Formula & Space group & Functional & Result \\
\hline
YScAu4Zn2 & R-3m, no. 166 & DFT (r2SCAN) & NN Au–Zn separation 2.75 Å; NN Sc–Au separation 2.76 Å; NN Y–Au separation 2.97 Å \\
RaHg4F12 & Im-3m, no. 229 & DFT (r2SCAN) & NN Hg–F separation 2.21 Å; NN Ra–F separation 2.89 Å \\
BCAO & P-1, no. 2 & r²SCAN+U & NN As–O separation 1.67 Å; NN Co–O separation 2.00 Å; NN Ba–O separation 2.73 Å \\
LaRuSbO6 & P312 & DFT (r2SCAN) & NN Sb–O separation 1.99 Å; NN Ru–O separation 2.00 Å; NN La–O separation 2.46 Å \\